DFT results

vdW-DF3-opt1 gives a slab cut parallel to the (10$\bar{1}$0) plane of Na$_3$Sr$_3$Sb$_2$Bi (≈14-Å-thick layer, indices in the ordered crystal's lattice basis) an ionization energy of 3.0 eV. HISS gives a (100)-oriented orthorhombic CdCaBaAs$_2$ surface in No. 36 (film thickness 6.6 Å) an ionization energy of 4.1 eV. DFT-r2SCAN predicts that a (010)-oriented monoclinic CuAgO$_2$ surface in No. 14 (film thickness 6.5 Å) has an ionization energy of 5.3 eV. DFT (LDA) predicts that a (10$\bar{1}$0)-oriented wurtzite LiBr surface (film thickness 3.6 Å) has an ionization energy of 7.6 eV.